First-principles data

bare W(110) substrate, ordered monolayer of the carboxylic acid C19H38O2 (R-COOH → RCOO* + ½ H2, R = octadecyl), 3.54 × 10¹⁴ molecules/cm², 1 per cell / BEEF-vdW on rev-vdW-DF2 geometries (remark: not checked against measurements; a carboxylate has bent over, and binds through its carbon too) / ΔE_rxn per molecule (vs uncoated surface + gas, negative if favourable): -2.87 eV
a 4-atom Nb cluster on Ru(0001), unreacted with the surface / RPBE (remark: the same calculation in r2SCAN+rVV10 missed its lab check) / energy of the heaped or upright form less the flat-lying form: 1.55 eV
orthorhombic CuS, r²SCAN geometry, a < b < c setting / PBEsol + Boltzmann transport with a constant mean free path (remark: the same calculation in r2SCAN missed its lab check; so anisotropic that a polycrystal's value can lie far from the mean) / ordinary RH at 295 K (H ∥ a, low-field limit, negative if electron-like): 3.45 ×10⁻¹⁰ m³/C / ordinary low-field Hall coefficient RH for B ∥ b at 295 K (negative for electrons): 4.27 ×10⁻¹⁰ m³/C / ordinary Hall resistivity per unit field ρH/B at 295 K for weak B along c (negative for electron-like conduction): 6.53 ×10⁻¹⁰ m³/C / direction-averaged initial slope dρ_H/dB of the ordinary Hall resistivity at 295 K (negative if electron-like): 4.75 ×10⁻¹⁰ m³/C
La,Sc-codoped polar orthorhombic (Pca2_1) Hf0.5Zr0.5O2 with La on 6.25% and Sc on 6.25% of the cation sites and compensating vacancies on 3.12% of the O sites, σ = 0, single SQS configuration, Hf14Zr14La2Sc2O62 / r²SCAN+rVV10 (remark: not checked against measurements; the polar phase is strongly distorted) / one third of the trace of the optical dielectric tensor: 4.81
pair of neutral Sr and Ba atoms in vacuum, most stable electronic state found within the spin-unrestricted approach / scalar-relativistic CCSD(T) (remark: unlike r2SCAN's) / net unpaired electron count at an internuclear distance of 0.6 Å: 2 / net unpaired electron count at an internuclear distance of 0.7 Å: 0.00 / net unpaired electron count at an internuclear distance of 1.5 Å: 2 / net unpaired electron count at an internuclear distance of 1.6 Å: 2 / net unpaired electron count at an internuclear distance of 3.25 Å: 0.00 / net unpaired electron count at an internuclear distance of 3.5 Å: 0.00
rutile (TiO2), Ga_Ti defect, charge 0, spin 1/2, about C1 symmetry, nucleus: Ti with 6 O at 1.91 to 2.02 Å, 4.57 Å from the atom with the most spin / r²SCAN on HSE06 geometries / e²qQ/h of ⁴⁷Ti: -17.2 MHz / net spin within the atom's Voronoi cell: 0.000 electrons
dissociative ionization of gaseous RuO2Cl2 into RuO2Cl + Cl⁺ + 2 e⁻ by electron impact / B2GP-PLYP-D3(BJ)//ωB97X-D3(BJ) (remark: not checked against measurements) / thermochemical onset at 0 K: 15.37 eV
elementary step CH3NC(CH3)N* + * → CH3C(N)NCH2* + H* on Cu(111) / harmonic transition-state theory on r²SCAN+rVV10//rev-vdW-DF2 (remark: the same calculation in rev-vdW-DF2 missed its lab check on barriers) / log10 of the forward rate constant in s⁻¹ at 200 °C: 1.4 / log10 of the forward rate constant in s⁻¹ at 300 °C: 3.3 / log10 of the forward rate constant in s⁻¹ at 400 °C: 4.7 / common logarithm of the rate constant of the back reaction in s⁻¹ per site, at 300 °C and unit coverages: 8.7
Ce-substituted HfO2 with the tetragonal P42/nmc structure and an Ce cation fraction of 6.25%, in-plane lattice fixed to the polar phase's (111) plane at +3% biaxial strain, most stable orientation of this phase, one Hf30Ce2O64 special quasirandom structure / HSE06 on r²SCAN+rVV10 geometries (remark: not checked against measurements; the tetragonal cell is distorted, and is tetragonal only on average) / top of the occupied states relative to that of the polar orthorhombic Pca2_1 film, anion-aligned: -0.06 eV / conduction band minimum relative to that of the polar Pca21 film (aligned at the anions): 0.00 eV
amorphous 5:1:6 indium-gallium-zinc oxide, O atom (of a hydroxyl; neighbours In at 2.15 Å (which has 5 O), In at 2.20 Å (6 O), Zn at 2.27 Å (5 O); H at 0.973 Å; 0.97 Å from the defect) at interstitial H (charge +1; as a hydroxyl; nearest metals Zn at 2.3 Å, In at 2.4 Å, In at 2.5 Å, Zn at 2.6 Å and In at 3.0 Å) / LAK ΔSCF on r²SCAN geometries (remark: a learned potential made the glass; without the cell's charged background, about 0.2 eV higher per unit of positive charge) / O 1s core-level shift (CLS) from the mean O binding energy in the pristine film: 1.87 eV
clean p(2×2)-reconstructed Si(100) surface with asymmetric dimers compared with amorphous SiO2 bearing 4.1 OH groups per nm², initial uptake of B2H6 with no inhibitor, under 10 Pa of precursor / transition-state theory on HSE06-D3(BJ)//r²SCAN+rVV10 (no better than guessing on published processes) (remark: r2SCAN+rVV10 missed its lab check on sticking probabilities; first steps on ideal surfaces, not a film's selectivity; one patch of a glass that a learned potential made; the limits are for a further step that takes 1 s or no time; the slab has a lower form; this approach missed its lab check on selectivity; uptake on bare Si may be too low) / lower limit on log10 of the uptake rate on the bare Si surface normalized to that on SiO2 at 400 °C: 5.8 / lower limit on log10 of the uptake rate on the bare Si surface normalized to that on SiO2 at 500 °C: 3.4 / lower limit on log10 of the uptake rate on the bare Si surface normalized to that on SiO2 at 600 °C: 1.6 / log₁₀ of the bare Si to SiO2 uptake-rate ratio at 400 °C (upper limit): 7.2 / log₁₀ of the bare Si to SiO2 uptake-rate ratio at 500 °C (upper limit): 6.2 / log₁₀ of the bare Si to SiO2 uptake-rate ratio at 600 °C (upper limit): 5.5
wurtzite Al0.67Sc0.33N with Mg on 8.33% of the cation sites and Hf on 8.33% of the cation sites, stress-free, one quasi-random Al24Sc16Hf4Mg4N48 cell, lowest unconstrained path found for polarization reversal in 48 formula units / r²SCAN+rVV10 (remark: not checked against measurements) / energy barrier for polarization reversal: 17.3 meV per formula unit
D024 HfPt3 (P63/mmc, #194), after r2SCAN structural relaxation / r²SCAN+SOC / ballistic-limit conductance per cross-sectional area, current crossing the (0001) plane: 0.116 ×10¹⁵ S/m² / ballistic-limit conductance per cross-sectional area, current crossing the (10-10) plane: 0.0703 ×10¹⁵ S/m² / ballistic-limit conductance per cross-sectional area, current crossing the (11-20) plane: 0.0714 ×10¹⁵ S/m² / ballistic-limit conductance per cross-sectional area, current crossing the (10-11) plane: 0.0833 ×10¹⁵ S/m²
Ge(100)-2×1 saturated with one OH and one H per dimer (OH groups aligned on one side of the row), band of the C-H stretch of CH2 bonded to C and N (the higher in wavenumber of 2 such; one mode per cell) at the reacting site after the step O-H* + Hf(NEtMe)4 → O-Hf(NEtMe)3* + HNEtMe, 1.3 nm² per periodic cell / rev-vdW-DF2 (remark: the product may have lower forms) / harmonic wavenumber: 2941 1/cm
AbA/BcB/AbA/BaB-stacked 4L WS2, site order: bottom to top, uppercase = anion / r²SCAN+rVV10 (remark: not checked against measurements) / E_VBM(Γ) − E_vac (top side): -5.323 eV / share of the VBM partial charge density in layer 1 from the bottom: 12 % / share of the VBM partial charge density in layer 2 from the bottom: 46 % / share of the VBM partial charge density in layer 3 from the bottom: 35 % / share of the VBM partial charge density in layer 4 from the bottom: 7 % / conduction band minimum at 0.53 of the way along Γ–K relative to the top vacuum level: -4.034 eV
gaseous AsMe2(iPr), name: isopropyldimethylarsine / binary-encounter-Bethe (BEB) theory on Hartree-Fock orbitals with an ωB97M-V threshold (remark: not checked against measurements) / peak electron-impact total ionization cross section (TICS): 18.0 Å² / electron energy at the ionization cross section maximum: 70 eV
slab model of the monoclinic ZrO2 (-111) surface (P21/c, free-standing, 5 cation layers), each face losing 4 O per 44 Å² and gaining 2 F for every O lost / r²SCAN+rVV10 (remark: not checked against measurements) / average Bader charge per cation in cation layer 1 from each surface, both sides averaged: 2.75 e / average Bader charge per cation in cation layer 2 from each surface, both sides averaged: 2.68 e / average Bader charge per cation in cation layer 3 from each surface, both sides averaged: 2.68 e
EtOH adsorbed on amorphous Al2O3 with 7.2 F per nm², coverage 0.90 × 10¹⁴ cm⁻², molecular state / r²SCAN+rVV10 (remark: not checked against measurements; one small patch, and a learned potential made the glass; the surface is metastable, as it has a lower form) / Ead (negative values indicate attraction to the surface): -1.70 eV
β-Ga2O3 (C2/m), Al on Ga's site next to interstitial O, charge -1, spin 1/2, on the Ga site with 6 O at a mean 2.00 Å, about C1 symmetry, nucleus: O with 1 Al at 1.81 Å and 2 Ga at 1.88 to 1.93 Å, 2.12 Å from the atom with the most spin / r²SCAN on HSE06 geometries (remark: this charge is never the stable one; in a test radical the isotropic part was over 25% off the all-electron value) / ¹⁷O isotropic hyperfine coupling constant: -62.9 MHz / anisotropic ¹⁷O hyperfine coupling constant b (A∥ = a + 2b): -33.2 MHz
hexagonal GaN, Ir_i defect, μ_tot(q = +3) = 0 μB, μ_tot(q = +2) = 1 μB, q = +2 in a metastable atomic configuration / r²SCAN (remark: one charge is never the lowest (negative U); such values missed their lab check) / Franck–Condon shift dFC in charge state +3, from the geometry of charge state +2: 1.04 eV / electron–phonon coupling strength (Huang–Rhys factor) in charge state +3, from the geometry of charge state +2: 32 / effective mode energy in charge state +3, one-dimensional +3/+2 configuration coordinate: 30 meV / Franck–Condon shift dFC in charge state +2, from the geometry of charge state +3: 0.92 eV / electron–phonon coupling strength (Huang–Rhys factor) in charge state +2, from the geometry of charge state +3: 31 / effective mode energy in charge state +2, one-dimensional +3/+2 configuration coordinate: 26 meV
pair of neutral O and Cl atoms in vacuum, ΔE = E_pair − ΣE_atom, lowest electronic state identified / scalar-relativistic MP2 (remark: not checked against measurements) / pair interaction energy at an interatomic distance of 0.8 Å: 68.20 eV / pair interaction energy at an interatomic distance of 0.9 Å: 35.51 eV / pair interaction energy at an interatomic distance of 1 Å: 17.30 eV / pair interaction energy at an interatomic distance of 1.1 Å: 7.244 eV / pair interaction energy at an interatomic distance of 1.2 Å: 1.806 eV / pair interaction energy at an interatomic distance of 1.3 Å: -0.981 eV
biaxially strained (−1.5%) clean Si(001)-(2×1), reaction SiH2Cl2(g) → SiH2Cl* + Cl* (dissociative adsorption; the two halves go to the two atoms of one dimer) at whichever two nearby dimer atoms give the lowest path (bare Si and bare Si), in-plane supercell area 2.29 nm² / transition-state theory on rev-vdW-DF2//r²SCAN+rVV10 (remark: r2SCAN+rVV10 missed its lab check on barriers) / log10 of the rate constant in s⁻¹ from the adsorbed state at 800 °C: 11.4 / log10 of the rate constant in s⁻¹ from the adsorbed state at 1000 °C: 11.5
reaction MoCp(CO)2(NO)* → Mo(CO)2(NO)* + (Cp)* on Mo(110) precovered with 11.4 H per nm², slab cell with a surface area of 1.75 nm² / r²SCAN+rVV10//rev-vdW-DF2 (remark: the same calculation in rev-vdW-DF2 missed its lab check on clean surfaces' barriers; DFT didn't follow the whole path) / ETS − E(gas-phase reactant): -1.36 eV
pair of neutral Sc and Cs atoms in vacuum, ΔE = E_pair − ΣE_atom, lowest electronic state identified / scalar-relativistic LDA (remark: not checked against measurements) / pair interaction energy at an interatomic distance of 0.6 Å: 1064.4 eV / pair interaction energy at an interatomic distance of 0.7 Å: 633.7 eV / pair interaction energy at an interatomic distance of 0.8 Å: 405.3 eV / pair interaction energy at an interatomic distance of 0.9 Å: 271.7 eV / pair interaction energy at an interatomic distance of 1 Å: 185.2 eV / pair interaction energy at an interatomic distance of 1.1 Å: 125.1 eV
amorphous Ga-Zn mixed oxide with a molar Ga-to-Zn ratio of 1:2, O atom (neighbours Ga at 1.79 Å (which has 3 O), Zn at 1.94 Å (4 O), Zn at 1.96 Å (4 O); 3.13 Å from the defect) at an O vacancy (charge +1; the missing O was bonded to 1 Ga and 2 Zn; nearest metals Ga at 1.9 Å, Zn at 2.2 Å, Zn at 2.3 Å, Zn at 3.3 Å and Zn at 3.4 Å) / HSE06 on r²SCAN geometries (remark: a learned potential made the glass; this form is never the stable one in HSE06) / integrated s spin density within the atom's PAW sphere: 0.005 electrons / on-site p spin magnetisation within the PAW radius: 0.043 electrons
gas-phase ion-pair formation e⁻ + MoMeCl2 → MoMeCl⁺ + Cl⁻ + e⁻ / r²SCAN-D4//ωB97X-D3(BJ) (remark: not checked against measurements) / thermochemical onset at 0 K: 8.63 eV
amorphous Ga-Zn mixed oxide with a molar Ga-to-Zn ratio of 1:1, Ga atom (bonded to 4 O; 3.40 Å from the defect) at an O vacancy holding one H (charge -1; as H on metal; the missing O was bonded to 1 Ga and 3 Zn; nearest metals Ga at 1.5 Å, Zn at 1.7 Å, Zn at 1.8 Å, Zn at 2.0 Å and Ga at 3.3 Å) / HSE06 on r²SCAN geometries (remark: such values missed their lab check; a learned potential made the glass; metals trap two of the electrons, and in HSE06 such forms are almost never as stable as charge +1) / C_Q (e²qQ/h) of ⁷¹Ga: -19.3 MHz
interstitial O near a-SiO2 on a-InGaZnO4, model 2, defect bonded to 2 In and 1 Zn at q = +2 and to 2 In and 1 Zn at q = -2, located in amorphous InGaZnO4 1.1 Å from interface 2 / TASK (remark: one site in one model; the glass itself may hold the carrier; the defect moves or rebonds away from this site; not converged with the cell's size; the same calculation in HSE06 missed its lab check) / trap energy ET − EV for the 0/-2 transition, with respect to the a-InGaZnO4 valence band: 0.79 eV
hexagonal TaSi2 (P6222, #180), V_Si defect / r²SCAN + dilute-defect thermodynamics (remark: not checked against measurements) / low-temperature effective formation energy at exact stoichiometry: 1.95 eV
amorphous 3:2:1 indium-gallium-zinc oxide, In atom (neighbours O at 2.16, 2.18, 2.19 and 2.25 Å; H at 1.78 Å; nearest metal Ga at 2.93 Å; 1.78 Å from the defect) at an O vacancy holding two H (charge 0; as two H on metals; the missing O was bonded to 2 In and 1 Zn; nearest metals In at 2.0 Å, Zn at 2.3 Å, In at 2.4 Å, Ga at 2.8 Å and Ga at 3.4 Å) / LAK ΔSCF on r²SCAN geometries (remark: not checked against measurements; a learned potential made the glass) / In 3d core-level shift (CLS) from the mean In binding energy in the pristine film: 0.65 eV
PdAl (P213), (201) surface, outer planes as cut: Al/Pd/Pd/Pd at depths of 0.0/0.2/0.4/0.8 Å / optB88-vdW//rev-vdW-DF2 (remark: not checked against measurements) / surface formation energy (at mid-range chemical potentials): 1.9 J m⁻²
amorphous Si2N2O with 1.7 NH2, 3.4 OH and 3.4 NH per nm², GeCl4 adsorbed, 1.18 nm² cell, gas at 10 Pa / transition-state theory on r²SCAN+rVV10 (remark: not checked against measurements; includes a surface proton's move; one patch of a glass that a learned potential made; the slab has a lower form) / log10 of the equilibrium fractional coverage by the intact molecule at 250 °C, ignoring reactions: -7.5